- RbCdBiF6 in P312: r2SCANh computed minimum direct energy gap 5.983 eV
- HfSiO4 in P21/m: r2SCAN computed minimum direct energy gap 5.849 eV
- alpha-cristobalite GeO2 in P41212, -1.5% equibiaxial strain in (100), other strain components zero: PBEsol computed minimum direct energy gap 3.367 eV; vs experimental value: unstrained GeO2 (rutile, P42/mnm): band gap = 4.6 eV
- KScSe2 in P-3m1: LDA computed minimum direct energy gap 1.592 eV
- clausthalite (PbSe), +1% equibiaxial strain in (110), other strain components zero: HSE06 computed minimum direct energy gap 0.784 eV; vs experimental value: unstrained PbSe (rocksalt, Fm-3m): smallest direct gap = 0.29 eV (300 K)
- Ac3H3I2ClBr3 in Cm: r2SCAN+D3(BJ) computed minimum direct energy gap 4.508 eV
- InAl3P2As2 in Cmm2: GW (G₀W₀@HSE06) computed minimum direct energy gap 2.092 eV
- BaMgO2 in P3121: HSE06 computed minimum direct energy gap 4.895 eV